DFT results

Q: What does LC-ωPBE-D3(BJ)/SMD//B3LYP-D4 give for the aqueous cleavage of the Si-O bond of SiF3-OSi(OH)2F (a cluster model of SiO2) by H3PO4 (3 further explicit waters, etchant at 1 mol/L, an alternative to the lowest path found, associative path) (remark: this method missed its lab check)?
A: The Gibbs energy barrier at 25 °C (largest rise from the reactants or any minimum reached first) is 53.1 kJ/mol.

Q: What does r2SCAN-D4/SMD//B3LYP-D4 give for aqueous-phase Si–H hydrolysis of SiHF2-H by H2O (extra explicit H2O: 3, medium: pure water, mechanism: associative) (remark: this method missed its lab check)?
A: The Gibbs energy barrier at 25 °C (largest rise from the reactants or any minimum reached first) is 45.4 kJ/mol and the log10 of the Eyring rate per bond in s⁻¹ (25 °C, in pure water) is 4.8.

Q: What does r2SCAN-D4/SMD//B3LYP-D4 give for Si-H bond oxidation by H2O2 in water (SiGe cluster model Si(GeH3)2(OH)-H) (microsolvated by 3 additional H2O, etchant at 1 M, multistep oxidative route, not the lowest identified) (remark: this method missed its lab check)?
A: The Gibbs energy barrier at 25 °C (largest rise from the reactants or any minimum reached first) is 72.7 kJ/mol.

Task: estimate the ωB97M-V/SMD//B3LYP-D4 result for HO2⁻ oxidation of the germanium–hydrogen bond of GeH3-H in aqueous medium (3 additional explicit water molecules, 1 M etchant, single-step oxidation) (remark: this method missed its lab check; probably too high, as this functional overestimates saddles with a long O-O bond; ωB97M-V's barriers for Ge and SiGe are far above those from measured etch rates).
Answer: Gibbs energy barrier at 25 °C (largest rise from the reactants or any minimum reached first) 139.6 kJ/mol, log10 of the Eyring rate per bond in s⁻¹ (25 °C, 1 mol/L of etchant) -11.7 and log10 of the second-order Eyring rate constant per bond in L mol⁻¹ s⁻¹ (25 °C, dilute limit) -11.7

Q: What does DLPNO-CCSD(T)/CBS//B3LYP-D4 plus ωB97M-V/SMD solvation give for the aqueous oxidation of the Si-Si bond of SiH2-SiH2 in the ring SiH2(SiH2)3 (a cluster model of amorphous silicon) by HO2⁻ (reactants plus 3 explicit H2O, etchant conc. 1 M, multistep oxidative route) (remark: this method missed its lab check)?
A: The Gibbs energy barrier at 25 °C (largest rise from the reactants or any minimum reached first, even off the path) is 33.5 kJ/mol and the log10 of the Eyring rate per bond in s⁻¹ (25 °C, 1 mol/L of etchant) is 6.9.

Task: estimate the PBE0-D3(BJ)/SMD//B3LYP-D4 result for the Si-C bond-breaking step in wet etching of low-k OSG (modeled by the Si(OSiH3)3-CH3 cluster) by HF plus H3O⁺ in water (reactants plus 3 explicit H2O, preformed etchant complex conc. 1 M, associative mechanism) (remark: this method missed its lab check).
Answer: Gibbs energy barrier at 25 °C (largest rise from the reactants or any minimum reached first) 176.6 kJ/mol and log10 of the Eyring rate per bond in s⁻¹ (25 °C, 1 mol/L of preassociated etchant) -18.2

Q: What does PBE0-D3(BJ)/SMD//B3LYP-D4 give for the aqueous cleavage of the Ge-Sn bond of GeF3-SnH3 (a cluster model of GeSn) by F⁻ (3 further explicit waters, etchant at 1 mol/L, an alternative to the lowest path found, associative path) (remark: this method missed its lab check; rough, as a constrained structure stands in for a saddle)?
A: The Gibbs energy barrier at 25 °C (largest rise from the reactants or any minimum reached first) is 115.5 kJ/mol.

Task: estimate the ωB97M-V/SMD//B3LYP-D4 result for the rupture of the Si–N linkage upon OH⁻ attack on Si(NH2)3–NHSiH3 (a molecular model of silicon nitride) in aqueous media (3 added explicit waters, c(etchant) = 1 mol/L, along the associative path) (remark: this method missed its lab check; ωB97M-V's Si-N barriers are far below those from measured etch rates).
Answer: Gibbs energy barrier at 25 °C (largest rise from the reactants or any minimum reached first) 66.9 kJ/mol, log10 of the Eyring rate per bond in s⁻¹ (25 °C, 1 mol/L of etchant) 1.1 and log10 of the second-order Eyring rate constant per bond in L mol⁻¹ s⁻¹ (25 °C, dilute limit) 1.1